DFT results

Ca2Pd3AuAs4 (P-4m2), neutral As vacancy (site 2 of 3), 40-atom cell, from the pure elements; PET-MAD-S 1.6 (machine-learned potential); formation energy: 0.49 eV
Cs2AgNbS4 (Fddd), (010) surface, 10.6 Å film; HISS+SOC; calculated smallest direct gap: 2.853 eV
Cd3Zn2Te5 (Cm), (010) surface, 4.5 Å film; GGA-PBEsol; surface energy: 0.24 J/m²
tetragonal ScZrBi intermetallic (P4/nmm, No. 129), (100) slab, 10.6 Å thick film; GGA-PBEsol; surface energy: 1.36 J/m²